{"formula": "monoclinic HfO₂", "sg": "P2₁/c, monoclinic", "case": "N_{O}-Si_{Hf} pair, charge 0, spin 1/2, on the O site with 4 Hf at a mean 2.20 Å, about C1 symmetry, nucleus: O with 3 Hf at 2.06 to 2.15 Å, 2.39 Å from the atom with the most spin", "xc": "DD-PBE0 on HSE06 geometries", "remark": "this charge is never the stable one", "isotropic part of the ¹⁷O hyperfine tensor [MHz]": -49.9, "A_dip(¹⁷O) (A∥ = A_iso + 2A_dip) [MHz]": -25.5, "e²qQ/h for ¹⁷O [MHz]": -1.31, "spin-up minus spin-down electron count in the atom's Voronoi cell [electrons]": 0.151}